Computed values

1. SnSrS3 in Pm-3m, cubic, pressurized to 12 GPa: vdW-DF-cx calculated E_gap 0.00 eV
2. Mg4Mn4WCr3Mo4 in P-43m, cubic: AM05 (remark: doubtful: it includes the strain energy of another functional's geometry) ΔH_f 0.40 eV atom⁻¹